First-principles data

| Formula | Space group | Case | Functional | Remark | Result |
|---|---|---|---|---|---|
| amorphous InGaZnO4 | - | In atom (bonded to 6 O; 3.87 Å from the defect) at an O vacancy holding one H (charge +1; as H on metal; the missing O was bonded to 1 Ga and 3 Zn; nearest metals Zn at 1.8 Å, Zn at 1.9 Å, Zn at 2.6 Å, Ga at 3.0 Å and In at 3.4 Å) | DFT-r2SCAN | not checked against measurements; a learned potential made the glass; without the cell's charged background, about 0.2 eV higher per unit of positive charge; with the core hole its sign may differ | In 1s binding energy shift in the initial-state approximation, relative to the In mean in the pristine film -0.08 eV; initial-state In 1s core-level binding energy shift relative to the same atom in the defect-free structure -0.03 eV |
| (CH3)2NNH2* → CH3N(CH2)NH2* + H* on Ir(111) precovered with 11.6 F/nm² | - | 1.03 nm² cell | harmonic transition-state theory on rev-vdW-DF2 | this method missed its lab check on clean surfaces' barriers; may be too fast, as any rise to the separated fragments isn't counted | log10 of the forward rate constant in s⁻¹ at 200 °C 10.0; log10 of the forward rate constant in s⁻¹ at 300 °C 10.5; log10 of the forward rate constant in s⁻¹ at 400 °C 10.9 |
| amorphous HfO2 with 6.7 OH per nm² | - | HfCl4 adsorbed on a full inhibitor layer of acetylacetone (enol) (bound by Hacac + OH* → C5H7O2* + H2O; 3.3 per nm²), 1.19 nm² cell, gas at 10 Pa | transition-state theory on r2SCAN+rVV10 | not checked against measurements; one patch of a glass that a learned potential made; the adsorbed precursor has a lower state, perhaps behind a barrier; with estimated vibrations | log10 of the equilibrium fractional coverage by the intact molecule at 250 °C, ignoring reactions -9.8 |
| gas-phase abstraction Ru(C6H6)(chd) + CH3 → Ru(cyclo[CH2CHCHCHCHCH])(C6H6) + CH4 | - | chd: 1,3-cyclohexadiene | ωB97X-D3(BJ) | - | partial atomic charge (Hirshfeld) on Ru in product 1 0.29 e; C–H internuclear separation for the new bond in the second-listed product 1.10 angstrom; Mayer bond order of the new C-H bond in the second product 1.00; q(C) (Hirshfeld, second product) -0.17 e |
| SiCl4 adsorbed on Ge(110), with one H on each top Ge atom | - | coverage 0.74 per nm², intact | r2SCAN+rVV10 | - | minimum non-bonding separation of adsorbate Cl from surface H 3.12 angstrom; largest adsorption-induced change in Si-Cl bond length 0.002 angstrom |
| CH3CHCH2* → CH3CCH2* + H* on Mo(110) | - | - | harmonic transition-state theory on optB88-vdW//rev-vdW-DF2 | the same calculation in rev-vdW-DF2 missed its lab check on barriers | log10 of the forward rate constant in s⁻¹ at 200 °C 9.5; log10 of the forward rate constant in s⁻¹ at 300 °C 10.2; log10 of the forward rate constant in s⁻¹ at 400 °C 10.7; log10 of the reverse rate constant in s⁻¹ at 300 °C, per site at unit coverages 4.9; log10 of the reactive sticking coefficient at 300 °C 0.0 |
| zinc blende AlN with Y on 50% of the cation sites | - | stress-free, one quasi-random Al24Y24N48 cell | DFT-r2SCAN | not checked against measurements | unit-cell edge length a 4.804 angstrom |
| β-Ga2O3 (C2/m) with Ti on 8.33% of the Ga sites (3.2×10²¹ cm⁻³) | - | periodic array of neutral dopants, site beside 6 O, at the undoped r2SCAN lattice, no spin-orbit coupling | HSE06 on r2SCAN geometries | not checked against measurements | computed forbidden energy gap of the dopant-free host 4.151 eV |
| hydrogenated amorphous silicon carbonitride (a-SiCN:H, 39 at.% H, Si36N22C28H54 cell) | - | reaction Si-N + CH3OH → Si-OCH3 + H-N of one molecule with one Si-N bond, at the bond with the lowest transition state found | r2SCAN on r2SCAN+rVV10 geometries | barely checked against measurements; the glass is a bond-switching model; probably about 0.2 eV too low, to judge by coupled cluster on molecules; the attacked bond doesn't fully break | activation energy Ea from the lowest-energy pre-reaction state at the bond 0.94 eV |
| individual Cu ad-atom on Cu(111) whose topmost layer has one in four atoms replaced by Ta | - | - | r2SCAN+rVV10 | not checked against measurements; the added element's arrangement is assumed | surface migration energy by the hopping mechanism, easiest direction 0.399 eV; exchange diffusion barrier with a surface atom 0.433 eV |
| Al3Sc | Pm-3m | (111) surface | rev-vdW-DF2 | not checked against measurements | electron work function 4.44 eV |
| reaction CpH* → (Cp)* + H* on Si-terminated tetragonal MoSi2(112) | - | - | rev-vdW-DF2 | this method missed its lab check | activation energy (Ea) relative to the adsorbed reactant state 1.19 eV; transition-state energy relative to the gas-phase reactant -0.64 eV |
| clean NiSi(010) (Pnma setting, b the shortest axis) | - | surface Ni atom (bonded to 4 Si, and to I of the adsorbate; level with the adsorbate-free surface's top heavy atom; one of 4 alike) beside reacted SiI4 (split into I2Si (on Ni and Si) and 2 × I (on Ni and Si)), coverage 0.89 per nm² | RPBE ΔSCF on r2SCAN+rVV10 geometries | its lab check passed, but had no case like this; the thin slab distorts; the surface is metastable, as it has a lower form; its calibration, in a metal, may not carry over; other products may be lower | Ni 2p3/2 XPS peak position on a Fermi-referenced binding-energy scale calibrated with one measured line 852.83 eV |
| thermal ALD of RhSi on Si-terminated MnP-type RhSi(011) (axes b < a < c) from Rh(Me-amd)(CO)2, then Si2H6 | - | doses: 10 Pa for 2 s then 100 Pa for 10 s, with 5 s purges, Me-amd: N,N'-dimethylacetamidinate | a mean-field microkinetic model on RPBE//rev-vdW-DF2 (worse than guessing on published processes) | this model missed its lab check; growth from the precursor alone may be false; the precursor already loosens a ligand as it lands; the model has no sink for the precursor's carbon, so any that stays limits growth; self-limited growth, with solid Si3N4 favoured; the amount may depend on the film's assumed reach; growth that counts as self-limited may still rise with the dose | net Rh growth per cycle at 200 °C 4.1 atoms/nm²; net Si growth per cycle at 200 °C 4.1 atoms/nm² |
| the gas-phase dissociation IrCp(CO)(N2) → IrCp(N2) + CO | - | - | r2SCAN-D4//ωB97X-D3(BJ) | not checked against measurements | bond dissociation energy at 0 K 2.98 eV |
| reaction 7/4 TiI4(g) + 1/2 Si2Cl6(g) + 7/2 H2(g) → TiSi(s) + 3/4 TiCl4(g) + 7 HI(g) | - | - | RPBE//rev-vdW-DF2 | this method missed its lab check, putting depositions too far uphill | reaction energy from total electronic energies 4.66 eV; reaction free energy at 200 °C with each gas at 1 bar 3.05 eV; reaction free energy at 300 °C with each gas at 1 bar 2.76 eV; reaction free energy at 400 °C with each gas at 1 bar 2.47 eV |
| free-standing ZrO2 slab (parent phase: monoclinic P21/c, orientation: (110), cation layers: 8) | - | with 3 HCl taken up on each face per 39 Å² cell | LDA on r2SCAN+rVV10 geometries | not checked against measurements; sensitive to the arrangement of H | magnitude of the vacuum-level step across the film 0.00 eV |
| loss of H⁺ from the neutral complex [CrO2(OH)2] to give [CrO3(OH)]⁻ in water | - | - | ωB97M-V/SMD//B3LYP-D4 with 12 explicit outer waters | this method missed its lab check; the method's mean absolute error on like measurements is 1.6 log units; a species often fell apart among outer waters | acid dissociation exponent at 25 °C -2.1; ΔrG⦵(25 °C) -12.2 kJ/mol |
| NH2/NH-terminated β-Si3N4(0001) (6.0 NH2 nm⁻², 6.0 NH nm⁻²) | - | band of the antisymmetric N-H stretch of hydrogen-bonded NH2 bonded to Si (the lower in wavenumber of 2 such; 3 modes per cell) at the reacting site after the step N-MoF5* + NH3 → N-MoF4(NH2)* + HF (earlier: MoF6 binds at N-H and loses F as HF; one surface proton had also moved), 1.5 nm² cell | rev-vdW-DF2 | the product may have lower forms | avg. bond length (stretching bonds) 1.022 angstrom |
| hydroxylated α-cristobalite SiO2(101) (single silanols, 4.9 OH/nm²) | - | Hf atom (in C8H14HfNO; bonded to O, N and 5 C, and to O of the surface) of the adsorbed product of the step O-Hf(C5H5)(NMe2)2* + MeOH → O-Hf(C5H5)(NMe2)(OMe)* + HNMe2 (earlier: HfCp(NMe2)3 binds at O-H and loses NMe2 as HNMe2), coverage 0.61 per nm² | PBEsol ΔSCF on r2SCAN+rVV10 geometries | not checked against measurements; the product may have lower forms; less sure for a transition metal in a compound | shift in Hf 4f7/2 binding energy from that of Hf bound to 3 N and 5 C in tris(dimethylamido)cyclopentadienylhafnium vapour 1.06 eV |
| H3O⁺-mediated W–O bond hydrolysis in WO2(OH)–OWO2OH (WO3 cluster model) in aqueous solution | - | 3 further explicit waters, etchant at 1 mol/L, hydrolysis | ωB97M-V/C-PCM//B3LYP-D4 | this method missed its lab check; the change with temperature is unreliable; probably too high, as the hydronium must stay beside the bond; the metal has fewer neighbors than in many solids, so may react far more easily than its film; the metal may hold too few waters; ωB97M-V's barriers on metals are below measured ones; forms with a further bridge, which can be much lower, were left out | common logarithm of the transition-state theory (TST) rate per bond per second in 1 molar etchant at 80 °C 2.5; common logarithm of the transition-state theory (TST) rate per bond per second in 1 molar etchant at 160 °C 2.4 |
| nitrogen-on-oxygen substitutional defect in amorphous indium-gallium-zinc oxide (In:Ga:Zn molar ratio of 1:1:4) | - | at an O site originally bonded to Zn at 1.97 Å, Zn at 1.97 Å, In at 2.08 Å, In at 2.48 Å | DFT-r2SCAN | a learned potential made the glass; not checked against measurements, and a related check on crystals missed; one site in one model | (-1/+1) charge transition level above the VBM 0.68 eV |
| MgZn2-type ZrOs2 | - | r2SCAN structure | DFT-r2SCAN | - | (ρ₀λ)_a, constant mean free path 20.1 ×10⁻¹⁶ Ω m²; ρ₀λ product along c (constant mean free path approximation) 11.3 ×10⁻¹⁶ Ω m²; resistivity × mean free path (constant MFP, based on direction-averaged conductivity) 15.9 ×10⁻¹⁶ Ω m² |
| gaseous BH2I | - | name: iodoborane | ωB97X-D3(BJ) | - | Hirshfeld charge q(B) 0.12 e; q_Hirshfeld per H atom -0.05 e; Hirshfeld charge q(I) -0.02 e |
| cubic BN | F-43m | B-site Ca at the (111) ISF, charge -1 | HSE06 on r2SCAN geometries | not checked against measurements | dopant segregation energy at the site closest to the fault plane, taken from the side of the polar fault with the lower dopant energy, negative values meaning segregation is favored -0.955 eV |
| wurtzite ZnO with Mg on 25% of the cation sites, with the dopants confined to every second basal plane | - | stress-free, Zn36Mg12O48 cell, uniform polarization reversal through the layered hexagonal structure | DFT-PBEsol | the same calculation in r2SCAN+rVV10 missed its lab check; real films switch at far lower fields | Ec,int from the path's maximum slope, forward direction 14.7 MV/cm; Ec (intrinsic, max. path slope, backward) 14.8 MV/cm |
| Mo3Si | Pm-3n | free-standing 0.42 nm diameter [111] nanowire, 8 atoms per repeat, as Mo6Si2, 300 K, current along the wire | DFT-r2SCAN | not checked against measurements; partly reconstructed from the ideal cut | ballistic conductance at -0.2 eV relative to the Fermi level 0.0229 G₀; ballistic conductance at -0.1 eV relative to the Fermi level 0.0005 G₀; ballistic conductance at +0.1 eV relative to the Fermi level 0.0009 G₀; ballistic conductance at +0.2 eV relative to the Fermi level 0.0397 G₀ |
| gaseous ZrCl3 | - | name: zirconium trichloride | r2SCAN-D4//ωB97X-D3(BJ) | not checked against measurements; a ground state's spin is unsure | adiabatic electron affinity Eea 1.28 eV; first VDE of the corresponding monoanion 1.36 eV |
| amorphous HfO2 film on amorphous In3GaZn2O8 | - | In atom (bonded to 4 O at 2.06 to 2.20 Å and 1 N at 2.20 Å; bonded to the added N; 3.1 Å into the amorphous In3GaZn2O8 from the interface) at N on O's site with added H (charge 0; 2.4 Å into the amorphous In3GaZn2O8 from the interface) in a stack | PBEsol ΔSCF on HSE06 geometries | atoms' shifts narrowly missed their lab check; one small model of the interface; a lower structure may be missing | In 3d XPS peak shift toward higher binding energy from the average position inside the amorphous In3GaZn2O8 before the defect is introduced -0.34 eV; In 3d initial-state shift with respect to the average binding energy in the interior of the amorphous In3GaZn2O8 without the defect -0.25 eV; final-state shift ΔEFS(In 3d) vs. the mean line inside a-In3GaZn2O8 without the defect -0.09 eV |
| the reaction Al(CH3CH(CH2)CH3)Br2* → AlBr2* + CH3CH(CH2)CH3* on Al-terminated Al3Ta(110) | - | - | harmonic transition-state theory on RPBE//rev-vdW-DF2 | - | log10 of the forward rate constant in s⁻¹ at 200 °C 7.2; log10 of the forward rate constant in s⁻¹ at 300 °C 8.1; log10 of the forward rate constant in s⁻¹ at 400 °C 8.8; log10 of the reverse rate constant in s⁻¹ at 300 °C, per site at unit coverages 10.2; log10 of the reactive sticking coefficient at 300 °C -2.0 |
| gaseous MnH(CO)5⁺ | - | doublet, cation of: pentacarbonylhydridomanganese | ωB97X-D3(BJ) | - | internuclear separation R(Mn–H) 1.546 angstrom; shortest center-to-ligand Mn-C distance 1.910 angstrom; maximum Mn–C distance (central atom to ligand) 2.012 angstrom; minimum bond angle θ(C–Mn–C) 89 °; widest C–Mn–C angle 172 °; C-Mn-H bond angle (min.) 75 ° |
| bare Si(100) with tilted surface dimers in a p(2×2) arrangement | - | etch step (*Si)2(*SiBr)SiBr → (*Si)2SiBr2 + *Si (Br moving from its neighbour; once the site has reacted with 1 Br2), 1.18 nm² cell | HSE06-D3(BJ)//r2SCAN+rVV10 | not checked against measurements; other bonds change too; the product isn't quite the equation's | reaction energy 0.43 eV |